Calculated properties

(1 0 1) scheelite-type MoCaO₄ surface (space group I4₁/a), 4.7 Å thick by vdW-DF2 (remark: doubtful: it includes the strain energy of another functional's geometry) → surface energy per unit area 0.52 J/m²
tetragonal Pd₃RhCa₄ (space group P4/mmm) by rev-vdW-DF2 → D(E) averaged from about 0.4 eV below to about 0.4 eV above EF 0.405 states/eV per atom
(0 1 0) orthorhombic BiIn₂IrO₈ surface (space group Cmmm), 6.9 Å thick by r2SCAN+rVV10 (remark: not the ground state) → max. atomic spin moment ms 0.904 μ_B
moncheite (PtTe₂), Ti_Pt center, 16.7% Ti-doped by DFT (LDA) → D(E) averaged from about 0.4 eV below to about 0.4 eV above EF 0.515 states/eV per atom, electron spin polarization in an energy window around EF 9.65 %, M_tot per cell 0.334 μ_B, max. atomic spin moment ms 0.297 μ_B
cubic Mn₇YO₁₂ (space group Im3̄), Pb_Mn center (4-fold site), 1-in-14 replacement by DFT-HSE06 (remark: not the ground state; doubtful: it includes the strain energy of another functional's geometry) → ΔE_sub 2.62 eV
(0 0 1) β-RbSiH₃ surface, 13.2 Å thick by HISS+SOC → conduction band minimum below the vacuum level 1.75 eV
(112̄0) trigonal Ni₂HfAs₂ surface (space group P3̄m1), 3.9 Å thick by vdW-DF-C09 (remark: doubtful: it includes the strain energy of another functional's geometry) → surface energy per unit area 1.51 J/m²
Ag₈Ge, (100) film, ≈9-Å-thick layer by DFT (LDA) → D(E) averaged from about 0.2 eV below to about 0.2 eV above EF 0.271 states/eV per atom
hexagonal TlBaSb (space group P6₃mc) by rMS-RPBEl (remark: doubtful: it includes the strain energy of another functional's geometry) → E_f -0.69 eV/atom
TaZnAl2 (space group P4/mmm), neutral Ta-on-Zn antisite, 32-atom cell by DFT-r2SCAN → D(E) averaged from about 0.4 eV below to about 0.4 eV above EF 0.368 states/eV per atom
(1 0 0) orthorhombic KNOF₂ surface (space group Pnma), 6.9 Å thick by DFT-HSE06 → calculated min. direct gap 5.183 eV
Ta3Mo5 (space group I4/mmm), (100) surface, 4.5 Å film by DFT-PBEsol → E_vac − EF 4.57 eV
ScOCl, Te_Cl center in a sheet, 1-in-8 replacement by DFT-PBEsol (remark: doubtful) → conduction band minimum below the vacuum level 6.08 eV
monoclinic TiCl₂ (space group Cm) by DD-r2SCANH → calculated bandgap 1.36 eV
La8Ag2Al (space group C2/m), (110) surface, 9.8 Å film by r2SCAN-L → D(E) averaged from about 0.2 eV below to about 0.2 eV above EF 1.369 states/eV per atom
Au3Ag2Zn2 (space group C2/m) by DFT-r2SCAN → D(E) averaged from about 0.4 eV below to about 0.4 eV above EF 0.242 states/eV per atom